Simulation summary

TASK on r2SCAN geometries gives MgZnO2 in space group Pmc2₁ doped to 1.3×10²¹ cm⁻³ with Ta on the Zn sublattice (6.25% of sites) (long-range-ordered alloy, q = 0 dopant with periodic images, r2SCAN lattice of the undoped host, site point group m, no SOC) (remark: the same calculation in HSE06 missed its lab check; another form is close in energy, and other methods may prefer it; dopant states pin the Fermi level, so the carrier count is an estimate) a calculated ΔE_g on doping (host-like band edges) of 0.519 eV.

TASK on r2SCAN geometries predicts that MgZnO2:Ge (Pmc2₁, No. 26) with Ge substituting for 3.12% of the Zn (6.6×10²⁰ cm⁻³) (long-range-ordered alloy, q = 0 dopant with periodic images, r2SCAN lattice of the undoped host, site point group m, no SOC) (remark: not checked against measurements; another form is close in energy, and other methods may prefer it; other states lie between the host-like edges) has a calculated ΔE_g on doping (host-like band edges) of 0.163 eV.

HSE06 on r2SCAN geometries gives MgZnO2 in space group Pmc2₁ doped to 1.3×10²¹ cm⁻³ with Ga on the Mg sublattice (6.25% of sites) (chemically ordered alloy, periodic neutral impurities, r2SCAN lattice of the undoped host, spin-orbit coupling neglected) (remark: this method missed its lab check) a calculated ΔE_g on doping (host-like band edges) of -0.258 eV.

TASK on r2SCAN+rVV10 geometries predicts that 2H-MoS2:Re (P63/mmc, [Re] = 5.8×10²⁰ cm⁻³, 3.12% of Mo sites) (neutral dopants periodically arranged in the layered bulk, cell fixed to the undoped r2SCAN+rVV10 one, spin-orbit interaction omitted) (remark: the same calculation in HSE06 missed its lab check; the band edge that is followed isn't the host's outermost in this method) has a calculated ΔE_g on doping (host-like band edges) of -0.009 eV.

r²SCAN predicts that ZnTe (F-43m) with P on 3.12% of the Te sites (5.6×10²⁰ cm⁻³) (periodic array of neutral dopants, at the undoped r2SCAN+rVV10 lattice, no spin-orbit coupling) (remark: the same calculation in HSE06 missed its lab check) has a calculated ΔE_g on doping (host-like band edges) of -0.034 eV.

LAK on r2SCAN geometries predicts that ZnO in the P63mc structure containing 5.9×10²⁰ iodine impurities per cubic centimeter on 1.39% of the oxygen lattice positions (neutral dopants on a regular lattice, r2SCAN cell of the dopant-free crystal, SOC off) (remark: the same calculation in HSE06 missed its lab check) has a calculated ΔE_g on doping (host-like band edges) of 0.022 eV.

r²SCAN predicts that GaN:Zr (P63mc, [Zr] = 1.2×10²¹ cm⁻³, 2.78% of Ga sites) (neutral dopants on a regular lattice, r2SCAN cell of the dopant-free crystal, SOC off) (remark: the same calculation in HSE06 missed its lab check) has a calculated ΔE_g on doping (host-like band edges) of 0.063 eV.

TASK on r2SCAN geometries gives Cd-doped GaAlAs2 (P-4m2, 6.25% of Al sites substituted, 6.8×10²⁰ cm⁻³) (chemically ordered alloy, periodic neutral impurities, r2SCAN lattice of the undoped host, spin-orbit coupling neglected) (remark: the same calculation in HSE06 missed its lab check) a calculated ΔE_g on doping (host-like band edges) of -0.090 eV.

LAK on r2SCAN geometries predicts that MgZnO2:Sb (Pmc2₁, No. 26) with Sb substituting for 3.12% of the Zn (6.6×10²⁰ cm⁻³) (long-range-ordered alloy, q = 0 dopant with periodic images, r2SCAN lattice of the undoped host, site point group m, no SOC) (remark: the same calculation in HSE06 missed its lab check; another form is close in energy, and other methods may prefer it) has a calculated ΔE_g on doping (host-like band edges) of 0.242 eV.

r²SCAN predicts that Pb-doped Si3Ge (P-4m2, 6.25% of Ge sites substituted, 7.5×10²⁰ cm⁻³) (chemically ordered alloy, periodic neutral impurities, r2SCAN lattice of the undoped host, spin-orbit coupling neglected) (remark: the same calculation in HSE06 missed its lab check) has a calculated ΔE_g on doping (host-like band edges) of -0.095 eV.

r2SCAN on r2SCAN+rVV10 geometries predicts that 2H-WSe2:Ti (P63/mmc, [Ti] = 6.7×10²⁰ cm⁻³, 4.17% of W sites) (neutral dopants periodically arranged in the layered bulk, cell fixed to the undoped r2SCAN+rVV10 one, spin-orbit interaction omitted) (remark: the same calculation in HSE06 missed its lab check) has a calculated ΔE_g on doping (host-like band edges) of -0.095 eV.

r²SCAN predicts that the Ia-3 phase of In2O3 in which selenium substitutes for 4.17% of the oxygen atoms (1.9×10²¹ dopants per cm³) (neutral dopants on a regular lattice, r2SCAN cell of the dopant-free crystal, SOC off) (remark: the same calculation in HSE06 missed its lab check; other states lie between the host-like edges) has a calculated ΔE_g on doping (host-like band edges) of 0.224 eV.

TASK on r2SCAN geometries gives GaN in the P63mc structure containing 6.1×10²⁰ arsenic impurities per cubic centimeter on 1.39% of the nitrogen lattice positions (neutral dopants on a regular lattice, r2SCAN cell of the dopant-free crystal, SOC off) (remark: the same calculation in HSE06 missed its lab check; other states lie between the host-like edges) a calculated ΔE_g on doping (host-like band edges) of -0.023 eV.

HSE06 on r2SCAN geometries gives InAlP2 in the P-4m2 structure with 12.5% Be occupancy of the In sublattice (1.4×10²¹ cm⁻³) (chemically ordered alloy, periodic neutral impurities, r2SCAN lattice of the undoped host, spin-orbit coupling neglected) (remark: this method missed its lab check) a calculated ΔE_g on doping (host-like band edges) of -0.025 eV.

LAK on r2SCAN geometries gives cerium-doped rutile GeO2 (P42/mnm), 4.17% Ge-site substitution, 1.5×10²¹ cm⁻³ (neutral dopant superlattice, lattice fixed at the undoped r2SCAN value, D_2h site, without SOC) (remark: the same calculation in HSE06 missed its lab check; another form is close in energy, and other methods may prefer it; other states lie between the host-like edges) a calculated ΔE_g on doping (host-like band edges) of 0.268 eV.

HSE06 on r2SCAN geometries predicts that wz-CdSe (P6_3mc) with I substituting on 6.25% of the Se sites, 1.1×10²¹ cm⁻³ (periodically repeated neutral impurity, at the pure host's r2SCAN+rVV10 lattice constants, SOC not included) (remark: this method missed its lab check) has a calculated ΔE_g on doping (host-like band edges) of -0.094 eV.